DFT results

Compound	Case	Functional	Remark	Result
N on O's site with added H near the interface of amorphous Al2O3 on β-Ga2O3(-201)	5.9 Å into the β-Ga2O3 from interface 1	HISS	one site in one model; its depth differs with its charge; the same calculation in HSE06 missed its lab check	transition level above valence band of β-Ga2O3 (+1/0) 1.91 eV
V_O near the a-SiO2/β-Ga2O3(-201) interface	β-Ga2O3 side of interface 1, 2.9 Å deep, site bound to 4 Ga atoms	HSE06	one site in one model; one charge is only metastable; this method missed its lab check	transition level above valence band of β-Ga2O3 (0/-1) 4.24 eV; transition level below conduction band of β-Ga2O3 (0/-1) -0.05 eV; transition level above valence band of amorphous SiO2 (0/-1) 5.08 eV; transition level below conduction band of amorphous SiO2 (0/-1) 2.39 eV